First-principles data

At the PBEsol ΔSCF on r2SCAN+rVV10 geometries level, a surface Zr atom (bonded to 6 O, and to F of the adsorbate; 1.5 Å below the adsorbate-free surface's top heavy atom; one of 2 alike) beside intact adsorbed SiF4 on hydroxylated monoclinic ZrO2(-111) surface (4.5 bridging OH/nm²) (surface concentration Γ = 0.75 nm⁻²) (remark: its lab check passed, but had no case like this; a bond of the surface opens; less sure for a transition metal in a compound) shows a Zr 3d5/2 chemical shift referenced to the substrate's own Zr 3d5/2 line of 0.20 eV.